Calculated properties

GAM gives an As(Cu) center in CuBS₂ (No. 122) (substituted fraction x = 1/10) (remark: doubtful: it includes the strain energy of another functional's geometry) a substitution energy of 3.45 eV.
optB86b-vdW gives a Sn(Al) center in LaAg₃Al (No. 107) (substituted fraction x = 1/5) (remark: doubtful: it includes the strain energy of another functional's geometry) a substitution energy of -0.30 eV.
rev-vdW-DF2 predicts that a Pb(Cr) center (14-fold site) in chromium metal (No. 223) (substituted fraction x = 1/32) (remark: doubtful: it includes the strain energy of another functional's geometry) has a substitution energy of 3.38 eV.
r²SCAN+rVV10 gives a Se(P) center in CsNaCuP (No. 11) (substituted fraction x = 1/8) (remark: doubtful) a substitution energy of -0.45 eV.
DFT (PBEsol) predicts that Sn substituting for Ta in TaSi2 (P3112) (1 in 9) has a substitution energy of 5.06 eV.
hybrid DFT (HSE06) predicts that a Pt(Au) center (site 3 of 3) in Pd₂Au₅Zn (No. 55) (substituted fraction x = 1/20) has a substitution energy of 0.15 eV.
r²SCAN+D3(BJ) predicts that a N(S) center (site 2 of 2) in Hf₃TiS₄Se₄ (No. 164) (substituted fraction x = 1/12) (remark: doubtful) has a substitution energy of 1.73 eV.
DFT (PBEsol) predicts that a Mg(Si) center in eulytine (bismuth orthosilicate) (substituted fraction x = 1/6) has a substitution energy of 5.83 eV.
hybrid DFT (HSE06) predicts that a Pd(Co) center in LaCoIn₅ (No. 123) (substituted fraction x = 1/4) (remark: doubtful: it includes the strain energy of another functional's geometry) has a substitution energy of -2.27 eV.
DFT (r2SCAN) gives Cu substituting for V in MgV2O4 (I41/amd) (1 in 8) a substitution energy of 3.83 eV.
DFT (LDA) predicts that Sn substituting for Cu in CaCuO2 (P4/mmm) (1 in 8) (remark: doubtful: it includes the strain energy of another functional's geometry) has a substitution energy of -0.26 eV.
PET-MAD-S 1.6 (machine-learned potential) predicts that a Ba(La) center (3-fold site) in La₅Ru₂Zn (No. 69) (substituted fraction x = 1/20) has a substitution energy of 0.61 eV.
BEEF-vdW predicts that Ge substituting for C in Si11C (P3m1) (1 in 4) (remark: doubtful: it includes the strain energy of another functional's geometry) has a substitution energy of -2.49 eV.
DFT (PBEsol) predicts that an In(Ga) center in La₃Ga₄Cl (No. 140) (substituted fraction x = 1/16) has a substitution energy of 0.38 eV.
hybrid DFT (HSE06) gives a Cd(Tl) center (6-fold site) in Nb₂Tl₅S₄Br₉ (No. 12) (substituted fraction x = 1/10) a substitution energy of 1.69 eV.
DFT (r2SCAN) gives Ni substituting for Pt in TiTaPtAl3 (Amm2) (1 in 6) a substitution energy of 1.25 eV.
MACE-MPA-0 (machine-learned potential) predicts that a Lu(Y) center in YMn₂PN (No. 63) (substituted fraction x = 1/6) has a substitution energy of 0.01 eV.
r²SCAN+D3(BJ)-ATM gives a Ti(Ga) center in In₃GaP₃As (No. 38) (substituted fraction x = 1/4) a substitution energy of 0.13 eV.
hybrid DFT (HSE06) predicts that C substituting for O (next to 1 Rh) in Ba3CaRh2O9 (P-3m1) (1 in 18) (remark: doubtful: the cells may be in different spin or electronic states, so their differences needn't come from the stated change) has a substitution energy of 4.45 eV.
DFT (PBEsol) predicts that a Cu(Pd) center in BaPd₂Al₃ (No. 191) (substituted fraction x = 1/12) has a substitution energy of 1.11 eV.
DFT (r2SCAN) gives a Cd(Al) center in LuAlB₂O₆ (No. 148) (substituted fraction x = 1/4) (remark: doubtful) a substitution energy of 7.57 eV.
PET-OMat-S (machine-learned potential) gives a Sn(Al) center (site 3 of 3) in In₄GaAl₃N₈ (No. 156) (substituted fraction x = 1/9) a substitution energy of 3.05 eV.
rVV10 predicts that an As(Te) center (site 2 of 2) in Pt₂S₂SeTe (No. 156) (substituted fraction x = 1/6) has a substitution energy of -0.18 eV.
DFT (LDA) gives a Mo(W) center in yttrium oxytungstate (No. 136) (substituted fraction x = 1/4) (remark: doubtful: it includes the strain energy of another functional's geometry) a substitution energy of 1.19 eV.
hybrid DFT (HSE06) gives an In(Zn) center in Ba₃Sr₃AgZn₂ (No. 157) (substituted fraction x = 1/6) a substitution energy of -0.82 eV.
MS-PBEl gives Cu substituting for Ag in Ru2NiAg (Cmmm) (1 in 9) (remark: doubtful: it includes the strain energy of another functional's geometry) a substitution energy of -1.00 eV.
PET-OMAD-S+D3(BJ) (machine-learned potential) gives a Ge(Sb) center (site 4 of 4) in Ga₅Al₂Sb₇ (No. 119) (substituted fraction x = 1/14) a substitution energy of 0.51 eV.
DFT (PBEsol) gives a Sn(Pb) center in Pb₂TiNbO₆ (No. 123) (substituted fraction x = 1/8) a substitution energy of 0.30 eV.
PET-OMat-S (machine-learned potential) gives Ta substituting for Mg in MgB4 (Pnma) (1 in 8) (remark: doubtful: the cell isn't fully relaxed) a substitution energy of 1.06 eV.
DFT (r2SCAN) gives W substituting for Al in AlSb (F-43m) (1 in 27) a substitution energy of 4.34 eV.
optB88-vdW gives an Ir(Ni) center in B2 nickel monoaluminide (No. 221) (substituted fraction x = 1/16) (remark: doubtful: it includes the strain energy of another functional's geometry) a substitution energy of -0.50 eV.
r²SCAN+D3(BJ) predicts that Hf substituting for Ca in CaWO4 (C2/c) (1 in 4) (remark: doubtful) has a substitution energy of 1.96 eV.